Computed values

Crystal; Method; Remark; Reaction energy for separately adsorbed reactants and products [eV]
reaction Rh(C2H4)2(Cp)* → Rh(cyclo[CCHCHCHCH])(C2H4)2* + H* on Si-terminated MnP-type RhSi(011) (axes b < a < c); rev-vdW-DF2; this method puts whole depositions too far uphill; -1.05